First-principles data

- Ga₃Co₂Li₂ (I4/mmm, no. 139): r2SCAN+rVV10 bulk modulus 51 GPa
- ordered Ga₀.₁₂₅Al₀.₈₇₅N (Cm, no. 8): DFT-r2SCAN bulk modulus 209 GPa